Calculated properties

β-Ga2O3 (space group C2/m) doped with 9.5×10²⁰ cm⁻³ Sn substituting for 2.5% of the Ga (ordered array of neutral impurities, 6 nearest-neighbor O, pure host's r2SCAN lattice, spin-orbit coupling neglected) was studied in r2SCAN (remark: not checked against measurements), where its E_F − E_C (rigid-band approximation, undoped host at the same electron concentration) equals 1.043 eV and its rigid-band density of states at the Fermi level of the undoped host at the same electron concentration equals 1.7e+21 per eV per cm³.
Within TASK on r2SCAN geometries, heavily doped Si (Fd-3m) with As substituting for 1.85% of the host atoms (9.2×10²⁰ cm⁻³) (neutral dopants arranged periodically, fixed undoped r2SCAN cell, without spin-orbit interaction) (remark: not checked against measurements) is found to have an E_F − E_C (undoped host with the same number of electrons in jellium) of 0.270 eV.
H-doped InGaZnO4 (R3m, 2.78% of O sites substituted, 1.4×10²¹ cm⁻³) (crystal with Ga and Zn in separate layers, periodic array of neutral dopants, site beside 1 Ga and 3 Zn, at the undoped r2SCAN lattice, site symmetry m, no spin-orbit coupling) was studied in LAK on r2SCAN geometries (remark: not checked against measurements), where its penetration of the Fermi level into the conduction band equals 1.098 eV.
Within r2SCAN, GaAs (F-43m) with S replacing 3.12% of the As atoms (6.9×10²⁰ cm⁻³) (neutral dopants arranged periodically, fixed undoped r2SCAN cell, without spin-orbit interaction) (remark: not checked against measurements; the sampled k-points may miss some valleys) is found to have a penetration of the Fermi level into the conduction band of 0.769 eV.
Within TASK on r2SCAN geometries, β-Ga2O3:Ge (C2/m) with [Ge] = 1.6×10²¹ cm⁻³ (4.17% of the Ga sites) (periodically repeated neutral dopants, site with 4 O neighbors and point symmetry m, r2SCAN lattice constants of the pristine host, no SOC) (remark: not checked against measurements; another form is close in energy, and other methods may prefer it) is found to have a penetration of the Fermi level into the conduction band of 1.246 eV.
GaAs (F-43m) with Se replacing 3.12% of the As atoms (6.9×10²⁰ cm⁻³) (neutral dopants arranged periodically, fixed undoped r2SCAN cell, without spin-orbit interaction) was studied in r2SCAN (remark: not checked against measurements; the sampled k-points may miss some valleys), where its penetration of the Fermi level into the conduction band equals 0.756 eV.
Ta-doped InGaZnO4 (R3m, 11.1% of Ga sites substituted, 1.4×10²¹ cm⁻³) (non-SOC calculation, crystal with distinct Ga and Zn layers, ordered array of charge-neutral dopants, undoped lattice constants from r2SCAN) was studied in LAK on r2SCAN geometries (remark: not checked against measurements), where its E_F − E_C (undoped host with the same number of electrons in jellium) equals 1.855 eV.
heavily Bi-doped Si3Ge (P-4m2) with 6.25% substitution on the Ge sublattice (7.5×10²⁰ cm⁻³) (periodically doped ordered alloy, neutral impurities, r2SCAN cell parameters from before doping, excluding SOC) was studied in HSE06 on r2SCAN geometries (remark: not checked against measurements), where its E_F − E_C (rigid-band approximation, undoped host at the same electron concentration) equals 0.404 eV and its rigid-band density of states at the Fermi level of the undoped host at the same electron concentration equals 4.1e+21 per eV per cm³.
InP (F-43m) with Se replacing 3.12% of the P atoms (6.1×10²⁰ cm⁻³) (periodically arranged neutral impurities, cell dimensions from r2SCAN+rVV10 for the undoped crystal, no spin-orbit interaction) was studied in r2SCAN (remark: not checked against measurements; the sampled k-points may miss some valleys), where its E_F − E_C (undoped host with the same number of electrons in jellium) equals 0.919 eV.
Within LAK on r2SCAN geometries, the R3m phase of InGaZnO4 with aluminum impurities occupying 4% of the zinc lattice sites (4.9×10²⁰ per cm³) (non-SOC calculation, crystal with distinct Ga and Zn layers, ordered array of charge-neutral dopants, undoped lattice constants from r2SCAN) (remark: not checked against measurements) is found to have an E_F − E_C (undoped host with the same number of electrons in jellium) of 0.763 eV.
Within LAK on r2SCAN geometries, P6_3mc ZnO with a substitutional Nb_Zn concentration of 8.8×10²⁰ cm⁻³ (2.08% of Zn sites) (periodic array of neutral dopants, at the undoped r2SCAN lattice, site symmetry m, no spin-orbit coupling) (remark: not checked against measurements; another form is close in energy, and other methods may prefer it) is found to have an E_F − E_C (undoped host with the same number of electrons in jellium) of 1.442 eV.
Within TASK on r2SCAN geometries, As-doped 3C-SiC (F-43m, 7.6×10²⁰ cm⁻³, 1.56% of Si sites substituted) (neutral dopants arranged periodically, fixed undoped r2SCAN cell, without spin-orbit interaction) (remark: not checked against measurements) is found to have an E_F − E_C (undoped host with the same number of electrons in jellium) of 0.451 eV.
InGaZnO4 (R3m) with Ti on 11.1% of the Zn sites (1.4×10²¹ cm⁻³) (crystal with Ga and Zn in separate layers, periodic array of neutral dopants, at the undoped r2SCAN lattice, no spin-orbit coupling) was studied in HSE06 on r2SCAN geometries (remark: not checked against measurements), where its E_F − E_C (undoped host with the same number of electrons in jellium) equals 1.374 eV.
Sb-doped 3C-SiC (F-43m, 7.6×10²⁰ cm⁻³, 1.56% of C sites substituted) (neutral dopants arranged periodically, fixed undoped r2SCAN cell, without spin-orbit interaction) was studied in LAK on r2SCAN geometries (remark: not checked against measurements), where its E_F − E_C (rigid-band approximation, undoped host at the same electron concentration) equals 0.410 eV and its rigid-band density of states at the Fermi level of the undoped host at the same electron concentration equals 3e+21 per eV per cm³.
β-Ga2O3:Ge (C2/m) with [Ge] = 3.2×10²¹ cm⁻³ (8.33% of the Ga sites) (periodically repeated neutral dopants, site with 4 O neighbors and point symmetry m, r2SCAN lattice constants of the pristine host, no SOC) was studied in HSE06 on r2SCAN geometries (remark: not checked against measurements; another form is close in energy, and other methods may prefer it), where its E_F − E_C (rigid-band approximation, undoped host at the same electron concentration) equals 1.933 eV and its rigid-band density of states at the Fermi level of the undoped host at the same electron concentration equals 3.4e+21 per eV per cm³.
Within HSE06 on r2SCAN geometries, In2O3 (Ia-3) at a substitutional Ge doping level of 1.9×10²¹/cm³ (6.25% of In positions) (charge-neutral periodic doping, site bonded to 6 oxygen atoms, cell fixed to the undoped r2SCAN lattice, dopant site symmetry -3, no spin-orbit interaction) (remark: not checked against measurements; another form is close in energy, and other methods may prefer it) is found to have an E_F − E_C (rigid-band approximation, undoped host at the same electron concentration) of 1.708 eV and a rigid-band density of states at the Fermi level of the undoped host at the same electron concentration of 2.3e+21 per eV per cm³.
Within TASK on r2SCAN geometries, 3C-SiC (F-43m) with Bi on 1.56% of the C sites (7.6×10²⁰ cm⁻³) (periodic array of neutral dopants, at the undoped r2SCAN lattice, no spin-orbit coupling) (remark: not checked against measurements) is found to have an E_F − E_C (rigid-band approximation, undoped host at the same electron concentration) of 0.450 eV and a rigid-band density of states at the Fermi level of the undoped host at the same electron concentration of 2.7e+21 per eV per cm³.
Within HSE06 on r2SCAN geometries, F-43m 3C-SiC with Sb impurities filling 3.7% of the C sites (N_Sb = 1.8×10²¹ cm⁻³) (neutral dopants arranged periodically, fixed undoped r2SCAN cell, without spin-orbit interaction) (remark: not checked against measurements) is found to have a penetration of the Fermi level into the conduction band of 0.676 eV.
Re-doped 2H-MoSe2 (P63/mmc, 12.5% of Mo sites substituted, 2.0×10²¹ cm⁻³) (bulk layered material, ordered neutral dopants, lattice constants fixed at pristine r2SCAN+rVV10 values, SOC neglected) was studied in r2SCAN on r2SCAN+rVV10 geometries (remark: not checked against measurements), where its E_F − E_C (rigid-band approximation, undoped host at the same electron concentration) equals 0.228 eV and its rigid-band density of states at the Fermi level of the undoped host at the same electron concentration equals 2e+22 per eV per cm³.
ZnO (P63mc) with H on 2.08% of the O sites (8.8×10²⁰ cm⁻³) (periodic array of neutral dopants, at the undoped r2SCAN lattice, site symmetry 3m, no spin-orbit coupling) was studied in LAK on r2SCAN geometries (remark: not checked against measurements; another form is close in energy, and other methods may prefer it), where its E_F − E_C (rigid-band approximation, undoped host at the same electron concentration) equals 1.024 eV and its rigid-band density of states at the Fermi level of the undoped host at the same electron concentration equals 1.7e+21 per eV per cm³.
hexagonal SiC (4H, P6₃mc) with 1.0×10²¹ N atoms/cm³ occupying 2.08% of the C positions (neutral dopants periodically arranged on quasi-cubic sites (4 Si neighbors, symmetry 3m), undoped lattice constants from r2SCAN, SOC omitted) was studied in TASK on r2SCAN geometries (remark: not checked against measurements; another form is close in energy, and other methods may prefer it), where its penetration of the Fermi level into the conduction band equals 0.396 eV.
Within TASK on r2SCAN geometries, hexagonal SiC (4H, P6₃mc) containing 3.8×10²⁰ P atoms/cm³ in place of 0.781% of the Si atoms (neutral dopants periodically arranged on quasi-cubic sites (4 C neighbors, symmetry 3m), undoped lattice constants from r2SCAN, SOC omitted) (remark: not checked against measurements; another form is close in energy, and other methods may prefer it) is found to have an E_F − E_C (undoped host with the same number of electrons in jellium) of 0.246 eV.
Within LAK on r2SCAN geometries, the R3m phase of InGaZnO4 with lutetium impurities occupying 6.25% of the zinc lattice sites (7.7×10²⁰ per cm³) (non-SOC calculation, crystal with distinct Ga and Zn layers, ordered array of charge-neutral dopants, undoped lattice constants from r2SCAN) (remark: not checked against measurements) is found to have an E_F − E_C (undoped host with the same number of electrons in jellium) of 0.973 eV.
tetragonal SnO2 (P42/mnm) doped with 8.6×10²⁰ cm⁻³ Sb (3.12% of the Sn sites) (neutral dopants arranged periodically, fixed undoped r2SCAN cell, without spin-orbit interaction) was studied in LAK on r2SCAN geometries (remark: not checked against measurements), where its E_F − E_C (undoped host with the same number of electrons in jellium) equals 1.076 eV.
InP (F-43m) with Sn replacing 1.56% of the In atoms (3.1×10²⁰ cm⁻³) (periodically arranged neutral impurities, cell dimensions from r2SCAN+rVV10 for the undoped crystal, no spin-orbit interaction) was studied in LAK on r2SCAN geometries (remark: not checked against measurements), where its E_F − E_C (rigid-band approximation, undoped host at the same electron concentration) equals 0.729 eV and its rigid-band density of states at the Fermi level of the undoped host at the same electron concentration equals 2.4e+21 per eV per cm³.
Within TASK on r2SCAN geometries, InAs (F-43m) with Te on 3.7% of the As sites (6.6×10²⁰ cm⁻³) (periodic array of neutral dopants, at the undoped r2SCAN+rVV10 lattice, no spin-orbit coupling) (remark: not checked against measurements; the sampled k-points may miss some valleys) is found to have an E_F − E_C (undoped host with the same number of electrons in jellium) of 1.288 eV.
Within HSE06 on r2SCAN geometries, β-Ga2O3 (space group C2/m) doped with 9.5×10²⁰ cm⁻³ Ge substituting for 2.5% of the Ga (periodically repeated neutral dopants, site with 4 O neighbors and point symmetry m, r2SCAN lattice constants of the pristine host, no SOC) (remark: not checked against measurements; another form is close in energy, and other methods may prefer it) is found to have a penetration of the Fermi level into the conduction band of 1.061 eV.
Within r2SCAN, β-Ga2O3 (space group C2/m) doped with 6.3×10²⁰ cm⁻³ W substituting for 1.67% of the Ga (periodically repeated neutral dopants, site with 6 O neighbors and point symmetry m, r2SCAN lattice constants of the pristine host, no SOC) (remark: not checked against measurements; dopant states pin the Fermi level, so the carrier count is an estimate) is found to have a penetration of the Fermi level into the conduction band of 0.364 eV.
Within LAK on r2SCAN geometries, heavily phosphorus-doped Si3Ge (P-4m2, doping concentration 1.9 × 10²⁰ cm⁻³, 1.56% of the Ge sublattice) (periodically doped ordered alloy, neutral impurities, r2SCAN cell parameters from before doping, excluding SOC) (remark: not checked against measurements; the sampled k-points may miss some valleys) is found to have an E_F − E_C (undoped host with the same number of electrons in jellium) of 0.200 eV.
Within TASK on r2SCAN geometries, In2O3 (Ia-3) at a substitutional Si doping level of 1.9×10²¹/cm³ (6.25% of In positions) (charge-neutral periodic doping, site bonded to 6 oxygen atoms, cell fixed to the undoped r2SCAN lattice, dopant site symmetry -3, no spin-orbit interaction) (remark: not checked against measurements; another form is close in energy, and other methods may prefer it) is found to have an E_F − E_C (rigid-band approximation, undoped host at the same electron concentration) of 1.593 eV and a rigid-band density of states at the Fermi level of the undoped host at the same electron concentration of 2.4e+21 per eV per cm³.
InAs (F-43m) with Si replacing 3.7% of the In atoms (6.6×10²⁰ cm⁻³) (periodically arranged neutral impurities, cell dimensions from r2SCAN+rVV10 for the undoped crystal, no spin-orbit interaction) was studied in r2SCAN (remark: not checked against measurements; the band is ill-defined at some k-points; the Fermi level is uncertain; the sampled k-points may miss some valleys), where its penetration of the Fermi level into the conduction band equals 1.383 eV.
P6_3mc GaN with a substitutional Se_N concentration of 9.2×10²⁰ cm⁻³ (2.08% of N sites) (neutral dopants arranged periodically, fixed undoped r2SCAN cell, without spin-orbit interaction) was studied in r2SCAN (remark: not checked against measurements), where its E_F − E_C (rigid-band approximation, undoped host at the same electron concentration) equals 1.173 eV and its rigid-band density of states at the Fermi level of the undoped host at the same electron concentration equals 1.7e+21 per eV per cm³.